DFT results

AlAuS₂ [R3̄m, #166] by LDA -> lowest ω_opt(Γ) (< 0 if imaginary) 79.83 cm-1
BaAu2SnTe2Se2 [C2] by MACE-MPA-0 (machine-learned potential) -> lowest ω_opt(Γ) (< 0 if imaginary) 24.54 cm-1
ZnSnPb₂Se₄ [Pm, #6] by PBEsol -> lowest ω_opt(Γ) (< 0 if imaginary) 16.16 cm-1
SnNi₂ [Fd3̄m, #227] by SevenNet-l3i5 (machine-learned potential) -> lowest ω_opt(Γ) (< 0 if imaginary) -63.43 cm-1
Al₃InAsSb₃ [Cm, #8], biaxial ε∥ = +1%, (001) plane by PBEsol -> lowest ω_opt(Γ) (< 0 if imaginary) 37.80 cm-1
ZrSHCl [R3m, #160] by LDA -> lowest ω_opt(Γ) (< 0 if imaginary) 198.5 cm-1
Sn5Ge2Si3 [Imm2], -1.6% biaxial strain in the (100) plane by PBEsol -> lowest ω_opt(Γ) (< 0 if imaginary) 25.63 cm-1
W2S3Te [P3m1], +2% uniaxial strain along [11-20] by PET-OMat-S+D3(BJ) (machine-learned potential) -> lowest ω_opt(Γ) (< 0 if imaginary) 24.20 cm-1
ZrHfBa₂O₆ [Fm3̄m, #225] by HSE06 -> lowest ω_opt(Γ) (< 0 if imaginary) 44.21 cm-1
SnCdNa₂S₄ [I4̄, #82], [110]–[001] shear strain: +2.25% by PBEsol -> lowest ω_opt(Γ) (< 0 if imaginary) 67.34 cm-1, mean high-frequency relative permittivity 4.634, n∞ (orientational average) 2.153
pyrite-type SiO₂ [Pa3̄, #205] by BKS (force field) -> lowest ω_opt(Γ) (< 0 if imaginary) 309.0 cm-1
PNO [I212121], +1.6% uniaxial strain along [100] by PBEsol -> lowest ω_opt(Γ) (< 0 if imaginary) 209.8 cm-1, mean high-frequency relative permittivity 3.210, n∞ (orientational average) 1.792